Crystal  Space group  Theory  Result
tetragonal Na4ThMo4O16 (sodium thorium molybdenum oxide)  I4_1/a, no. 88  r2SCAN  field gradient Vzz (Na) 0.94 ×10²¹ V/m²; field gradient's asymmetry (Na) 0.71; quadrupole coupling size (Na) 2.37 MHz; highest NQR line (Na) 1.28 MHz; field gradient Vzz (Th) -18.5 ×10²¹ V/m²; field gradient's asymmetry (Th) 0.00
monoclinic intermetallic Zr2CoSn2  C2/m, no. 12  r2SCAN  field gradient Vzz (Co) -4.29 ×10²¹ V/m²; field gradient's asymmetry (Co) 0.64; quadrupole coupling size (Co) 43.6 MHz; highest NQR line (Co) 8.94 MHz
Ac3FeGa2O9  P-3m1  r2SCAN+U  field gradient Vzz (Fe) -0.078 ×10²¹ V/m²; field gradient's asymmetry (Fe) 0.06; field gradient Vzz (Ga) -0.058 ×10²¹ V/m²; field gradient's asymmetry (Ga) 0.25; quadrupole coupling size (Ga) 0.241 MHz; highest NQR line (Ga) 0.122 MHz
monoclinic BaCaAmSbO6  C2/c, no. 15  r2SCAN  field gradient Vzz (Ba) -8.29 ×10²¹ V/m²; field gradient's asymmetry (Ba) 0.83; quadrupole coupling size (Ba) 47.3 MHz; highest NQR line (Ba) 26.2 MHz; field gradient Vzz (Ca) -4.49 ×10²¹ V/m²; field gradient's asymmetry (Ca) 0.32